The reaction triazole → C2H2N3* + H* (by C-H scission; triazole = 1,2,4-triazole) on Ru (0001), bare (1.01 nm² cell) was studied in RPBE//r²SCAN+rVV10 (remark: not checked against measurements), where its ΔE_rxn (separated reactants → adsorbed products, surface annealed) equals -0.90 eV.

Within rev-vdW-DF2//r²SCAN+rVV10, the reaction MoCl5 → MoCl4* + Cl* at a full inhibitor layer of tris(dimethylamino)(methyl)silane (bound by SiMe(NMe2)3 → SiC5H15N2* + C2H6N*; 1.3 per nm²), less one molecule per cell, on Mo (110), bare (1.54 nm² cell) (remark: not checked against measurements; other bonds change too) is found to have a ΔEr for forming the adsorbed products from the non-interacting reactants of -7.46 eV.